rev-vdW-DF2//r2SCAN+rVV10 predicts that the reaction C3H9Si* → CH3* + C2H6Si* at a full inhibitor layer of (diethylamino)trimethylsilane (bound by SiMe3(NEt2) → C4H10N* + SiC3H9*; 1.3 per nm²) on bare Mo(110) slab (1.54 nm² supercell) (remark: r2SCAN+rVV10 missed its lab check on layers' densities and losses) has an energy barrier to reaction of 0.45 eV. transition-state theory on rev-vdW-DF2//r2SCAN+rVV10 predicts that (2,4-dimethylpentadienyl)(ethylcyclopentadienyl)ruthenium adsorbed on a full inhibitor layer of acetylacetone (enol) (bound by Hacac → C5H7O2* + ½ H2; 2.7 per nm²) on bare Cu(111) (1.48 nm² cell, gas at 10 Pa) (remark: not checked against measurements; with estimated vibrations) has a log10(θ) at adsorption-desorption equilibrium for the intact molecule, 250 °C, reactions ignored of -10.4. transition-state theory on r2SCAN+rVV10 gives the reaction Hf(NMe2)4 → C8H23HfN4* + H* (by C-H scission, on the surface's metal atoms; Hf(NMe2)4 = tetrakis(dimethylamido)hafnium) at a full inhibitor layer of (dimethylamino)trimethylsilane (bound by SiMe3(NMe2) → SiC5H14N* + ½ H2; 1.9 per nm²), less one molecule per cell, on bare cubic TaN(100), distorted (10 Pa gas pressure, 1.54 nm² cell) (remark: not checked against measurements; no path to this product was searched; the ideal slab's distortion is peculiar to this cell; with estimated vibrations) a log10 of the rate constant of the reverse reaction in s⁻¹ at 250 °C of -1.6. optB88-vdW//r2SCAN+rVV10 predicts that dicobalt hexacarbonyl tert-butylacetylene adsorbed on a full inhibitor layer of aniline (bound by aniline → C6H6N* + ½ H2; 1.9 per nm²), less one molecule per cell, on bare Ru(0001) (1.57 nm² cell) (remark: not checked against measurements) has an E_ads of the molecule (negative = bound) of -6.06 eV. optB88-vdW//r2SCAN+rVV10 predicts that the reaction [C11H26NSi]* + Hf(NMe2)4 → NMe2* + [C11H26NSi]Hf(NMe2)3* (Hf(NMe2)4 = tetrakis(dimethylamido)hafnium) at a full inhibitor layer of (dimethylamino)dimethyl(octyl)silane (bound by SiMe2(nOct)(NMe2) → SiC11H26N* + CH3*; 1.3 per nm²) on bare W(110) slab (1.48 nm² supercell) (remark: not checked against measurements; from a constrained structure, not a true saddle) has a ΔETS (vs. separated reactants) of 1.79 eV. ωB97M-V//r2SCAN+rVV10 gives the reaction Si-H* + RuO4 → Si-(RuO4·H)* on α-cristobalite SiO2(101) (Si-H coverage 4.9 nm⁻²) (1.63 nm² supercell) (remark: r2SCAN+rVV10 missed its lab check on barriers; a lower, reacted state exists) an activation barrier from the adsorbed state of 0.56 eV. transition-state theory on optB88-vdW//r2SCAN+rVV10 gives the reaction WF6 → WF5* + F* at a full inhibitor layer of bis(dimethylamino)dimethylsilane (bound by SiMe2(NMe2)2 + H* → SiC4H12N* + C2H7N; 1.8 per nm²) on amorphous Al2O3 with 7.2 OH per nm² (1.11 nm² cell, gas at 10 Pa) (remark: not checked against measurements; a product has no bond to the surface, and might desorb; a surface atom is drawn up, over an unknown barrier; from a constrained structure, not a true saddle; one patch of a glass that a learned potential made; other bonds change too; the slab has a lower form; the top may be a constrained point on the way into the layer; with estimated vibrations) a log10(r_net / s⁻¹) per site at 250 °C, competing reactions neglected of 0.6, a log10(r_net / s⁻¹) per site at 400 °C, competing reactions neglected of 0.2 and a log10(r_net / s⁻¹) per site at 550 °C, competing reactions neglected of -0.3. transition-state theory on rev-vdW-DF2//r2SCAN+rVV10 gives the reaction MoF6 → MoF6* (in which the surface's Si-Ge bond parts) on Si0.5Ge0.5(100) with OH on each dimer's Si and H on its Ge, on alternate sides of the row (10 Pa gas pressure, 1.22 nm² cell) (remark: this method missed its lab check on sticking probabilities; a spin crossing wasn't calculated; an electron probably moves on adsorption; its electronic state is in doubt; one random arrangement of the alloy; other bonds change too; the path was followed in a higher electronic state; with estimated vibrations) a log10(r_net / s⁻¹) per site at 150 °C, competing reactions neglected of 1.8, a log10(r_net / s⁻¹) per site at 250 °C, competing reactions neglected of 1.2, a log10(r_net / s⁻¹) per site at 350 °C, competing reactions neglected of -0.7 and a log10(r_net / s⁻¹) per site at 450 °C, competing reactions neglected of -2.3.